Sc3Pd2Zn [P4/mmm], (110) surface, 7.0 Å film by HSEsol => work function φ 3.6 eV
Au7LaZn5 [C2, no. 5], neutral missing gold atom (v_Au) (next to 9 Au, 1 La and 4 Zn), 26-atom cell by DFT-PBEsol => DOS near EF (about ±0.4 eV) 0.383 states/eV per atom
N4Sc2SnZn [Pm, no. 6] by PET-OMat-S (machine-learned potential) => average volume per atom 14 A^3/atom
BaSe2 [C2/c, no. 15] by DFT-PBEsol (remark: doubtful) => static dielectric constant 15
RuSc6Te2 [P31m, no. 157], selenium-for-tellurium substitution (Se_Te), 1 in 6 by DFT (r2SCAN) => substitution energy E_sub -0.5 eV
AlBi2O6Sc(010) slab [P2_1/c, no. 14], 11.2 Å film by HISS => computed energy band gap 3.7 eV
Ti3Pt2NiGe3 [P3m1] by DFT-PBEsol => lowest zone-centre optic mode frequency (negative when imaginary) 74.40 1/cm
Au4Cu2Li2Zn [C2/m, no. 12] by DFT (r2SCAN) => Zn–neighbour distance averaged over the 12 closest atoms 2.743 Å, Li–neighbour distance averaged over the 12 closest atoms 2.768 Å
TlMnAlF6 [P312] by vdW-DF2 => computed max. energy gap near EF 2.357 eV, computed E_LUMO − E_HOMO 2.357 eV
orthorhombic CoLa2O4 [Cmce, no. 64], sulfur-for-oxygen substitution (S_O) (6-fold site), 1 in 16 by DFT (r2SCAN) => lattice parameter a 5.534 Å, cell length b 12.88 Å, unit-cell edge length c 5.617 Å, average distance from the dopant site to its 2 nearest neighbors 2.111 Å, lattice volume change on a per-atom basis 4.772 %
Rh7Y [Fm-3m, no. 225], neutral missing rhodium atom (v_Rh) (next to 12 Rh), 32-atom cell, Y-rich by DFT (LDA) (remark: doubtful: it includes the strain energy of another functional's geometry) => energy of formation 3.1 eV
Ag3In3Ni4 [P-3m1, no. 164], lead-for-indium substitution (Pb_In) (11-fold site), 1 in 9 by DFT (r2SCAN) => substitution energy E_sub 0.4 eV
Hf2S8SnTa [P3m1, no. 156], antimony-for-hafnium substitution (Sb_Hf) (site 2 of 2), 1 in 8 by DFT (r2SCAN) => DOS near EF (about ±0.4 eV) 0.202 states/eV per atom
Cr2O8Sr3 [R-3m, no. 166], neutral nitrogen at an interstitial site (N_i), 26-atom cell by r2SCAN-L => DOS near EF (about ±0.4 eV) 0.506 states/eV per atom, DOS spin polarization near EF 53.93 %, cell spin magnetic moment 2.534 μB
Co3Si [P6_3/mmc, no. 194], lead-for-cobalt substitution (Pb_Co), 1 in 18 by vdW-DF-cx => DOS near EF (about ±0.4 eV) 1.339 states/eV per atom
hexagonal Si2Y, scandium-for-yttrium substitution (Sc_Y), 1 in 8 by DFT (r2SCAN) => DOS near EF (about ±0.4 eV) 0.508 states/eV per atom
MoTe2 [P-6m2, no. 187], ultrathin sheet, 4 layers by DFT (LDA) => hole conductivity effective mass (directional harmonic mean) 3.218 m0
Mn3Nb6O11 [P-3m1, no. 164], neutral interstitial niobium (Nb_i), 40-atom cell by r2SCAN+rVV10 (remark: not the ground state; doubtful: the moment doesn't fit the electron count, so bands are partly filled on this k-mesh) => cell spin magnetic moment 28.62 μB, maximum site-projected spin moment 4.340 μB
CdSbP [C2], Te substituting for Sb, 1 in 8 by SevenNet-0 (machine-learned potential) => substitution energy E_sub -0.2 eV
Ti3Ni, (001) film, about 8 Å thick, with Pt for the outermost Ni by v2-sregTM => DOS near EF (about ±0.2 eV) 1.296 states/eV per atom, DOS spin polarization near EF 6.69 %, maximum site-projected spin moment 0.556 μB
stannite Cu2ZnSiTe4 [I-42m] by DFT (r2SCAN) => lattice parameter a 5.987 Å, unit-cell edge length c 11.89 Å [experiment: a = 5.98, c = 11.78 Å (tetragonal)]
GeNi3RuSi3 [R3, no. 146] by DFT-PBEsol => computed energy band gap 0.0 eV
Hg2SSe [I-42d, no. 122] by MACE-MPA-0 (machine-learned potential) => ΔHf -0.2 eV per atom
KNbO3 [P4mm], Se substituting for O (next to 2 Nb), 1 in 24 by hybrid DFT (HSE06) => computed max. energy gap near EF 1.665 eV, computed E_LUMO − E_HOMO 1.665 eV